Simulation summary

| crystal | case | theory | remark | defect level (+1/-1) above EV of 4H-SiC [eV] |
|---|---|---|---|---|
| H at an interstitial site near the interface of nitrided SiO2 on 4H-SiC(11-20) | 4.9 Å from interface 2 in a-SiO2, bonded to 1 O for q = +1 and to 1 Si for q = -1 | HISS | one site in one model; its depth differs with its charge; the same calculation in HSE06 missed its lab check | 2.49 |